| formula | symmetry | system | functional | remark | defect formation energy [eV] |
|---|---|---|---|---|---|
| Li3As | Fm-3m | neutral V_As defect, 64-atom supercell, Li-rich conditions | PW91 | doubtful: it includes the strain energy of another functional's geometry | 1.25 |
| In2GaAl3N6 | P3m1 | neutral Ga-on-In antisite (site 1 of 2), 36-atom cell, from the pure elements | MACE-MPA-0 (machine-learned potential) | - | -1.54 |
| Nb2CN | P-3m1 | neutral C_N defect, referenced to the elemental phases, 36 atoms per supercell, biaxial ε∥ = +2% in (0001) | PET-OMat-S (machine-learned potential) | - | 1.24 |
| MgLa2GeO6 | Pmm2 | neutral V_O defect (site 1 of 5), 30-atom simulation cell, with respect to the elemental phases | DFT-PBE | - | 3.54 |
| Ga5AlN4P2 | P3m1 | neutral V_Ga defect (site 1 of 5), 36-atom simulation cell, with respect to the elemental phases | MACE-MPA-0 (machine-learned potential) | - | 0.43 |
| In4Se3S | P3m1 | neutral V_S defect, 32-atom simulation cell, with respect to the elemental phases | PBE+D4 | doubtful: it includes the strain energy of another functional's geometry | 2.56 |
| Sc3InGa2N6 | Cm | neutral Sc_Ga defect (site 1 of 2), 24-atom simulation cell, with respect to the elemental phases | r²SCAN+rVV10 | - | -4.01 |
| GeSi7 | C2/m | neutral Ge vacancy, 32-atom cell, Ge-rich | DFT-PBEsol | doubtful: the cell, or its vacuum, may be too small for this result | 2.93 |
| ScZnSi | P-6m2 | neutral B interstitial, 36-atom cell, from the pure elements | DFT-PBE | doubtful | 1.41 |
| SnSi3Ge4 | P3m1 | neutral Sn_i defect, 32-atom simulation cell, with respect to the elemental phases | DFT-PBE | doubtful: it includes the strain energy of another functional's geometry | 1.89 |
| rock-salt PbSe | Fm-3m | neutral Se-on-Pb antisite, 32-atom cell, Se-rich | DFT-PBE | doubtful | 1.38 |
| TiPBr | P3m1 | neutral Ti-on-P antisite, 27-atom cell, from the pure elements | PET-OMat-S (machine-learned potential) | doubtful: it includes the strain energy of another functional's geometry | 1.23 |
| TiW | P21/m | neutral V_W defect, 32-atom supercell, Ti-rich conditions | DFT-r2SCAN | - | 3.23 |
| wurtzite MgO | P63mc | neutral O_i defect, 36-atom supercell, Mg-rich conditions | MACE-MPA-0 (machine-learned potential) | - | 6.61 |
| GeSb2SeTe3 | R3m | neutral Te_Sb defect (site 2 of 2), 28-atom simulation cell, with respect to the elemental phases | DFT-r2SCAN | doubtful: it includes the strain energy of another functional's geometry | 0.02 |
| W2SSe3 | P3m1 | neutral V_Se defect (site 2 of 3), 24-atom simulation cell, with respect to the elemental phases | DFT (LDA) | doubtful: it includes the strain energy of another functional's geometry | 3.26 |
| MnSe2 | Pa-3 | neutral H interstitial, 24-atom cell, Se-rich | PET-OMat-S (machine-learned potential) | not the ground state | 0.79 |
| Sn2Si3C4Ge | P3m1 | neutral V_C defect (next to 3 Si and 1 Sn), 40-atom simulation cell, with respect to the elemental phases | DFT-r2SCAN | doubtful | 1.60 |
| SiGe | R-3m | neutral V_Ge defect, 64-atom supercell, Ge-rich conditions | MACE-MPA-0 (machine-learned potential) | - | 2.10 |
| Hf4CN3 | R-3m | neutral V_N defect (site 1 of 2), 32-atom simulation cell, with respect to the elemental phases | SCAN | doubtful: it includes the strain energy of another functional's geometry | 3.62 |
| Mg2GaAl3O8 | Cm | neutral O vacancy (site 2 of 8), 28-atom cell, from the pure elements | DFT-PBEsol | - | 4.55 |
| ZrTiSi2 | Pmn21 | neutral Ti vacancy, 32-atom cell, from the pure elements | PET-OMAD-S (machine-learned potential) | - | 3.18 |
| Ge4SSeTe2 | Pm | neutral Se_Te defect (site 1 of 2), biaxially strained by -1.5% in the (010) plane (ordered-cell indices), supercell of 32 atoms, chemical potentials of the pure elements | DFT-r2SCAN | doubtful: it includes the strain energy of another functional's geometry | -0.55 |
| 4H-SiC | P63mc | neutral C vacancy (site 2 of 2), under -0.75% of biaxial strain in the (0001) plane, 32-atom cell, C-rich | MACE-MPA-0+D3(BJ) (machine-learned potential) | - | 3.21 |